formula & space group & case & functional & result \\
\hline
trigonal Cd$_{3}$Zn$_{3}$S$_{2}$Se$_{4}$ & P3m1 & uniaxial strain ε = -1.6% along [1$\bar{1}$00] & r2SCAN & total energy per atom referenced to zero strain 1.117 meV/atom; uniaxial stress (tension positive) -0.902 GPa \\
tetragonal Sr$_{2}$CaAl & P4mm & - & vdW-DF-C09 & near-Fermi-level density of states (DOS, window half-width ≈ 0.2 eV) 1.023 states/eV per atom; average electron speed at the Fermi level 3.117 10⁵ m/s \\
rhombohedral CsLaIn$_{2}$Br$_{6}$ & R3 & - & evGW0@r2SCAN & calculated direct band gap 5.482 eV \\
HfSn2S6 & R-3 & at 1.5 GPa & optB86b-vdW & calculated direct band gap 0.850 eV \\
trigonal GaAlNP & P3m1 & uniaxial strain ε = +4.5% along [0001] & SCAN+rVV10 & volume 15.8 Å³ per atom \\
In2Ga2As3Sb & P3m1 & - & SCAN & calculated band-gap energy 0.00 eV \\
cubic Ge$_{5}$Sb$_{3}$ & Pm$\bar{3}$m & - & HSE06 & bulk elastic modulus 69 GPa \\
monoclinic OsRuSe$_{4}$ & P2$_{1}$/c & - & PET-OMAD-S (machine-learned potential) & formation energy per atom -0.37 eV per atom \\
orthorhombic In$_{2}$B$_{3}$P$_{2}$Sb$_{3}$ & Imm2 & constrained to the In$_{2}$B$_{3}$As$_{2}$Sb$_{3}$ lattice & r2SCAN+SOC & near-Fermi-level density of states (DOS, window half-width ≈ 0.2 eV) 0.173 states/eV per atom \\
cubic LiSr$_{4}$B$_{3}$N$_{6}$ & Im$\bar{3}$m & - & LDA & calculated band-gap energy 2.08 eV \\
orthorhombic Ti$_{3}$HfC$_{3}$N & Amm2 & - & PBEsol & bulk elastic modulus 267 GPa \\
rhombohedral Ca$_{4}$N$_{2}$BrI & R$\bar{3}$m & - & r2SCAN & cell parameter a 3.755 Å; lattice constant c 42.35 Å; density 3.805 g/cm3; avg. NN distance r$_{NN}$ 2.655 Å \\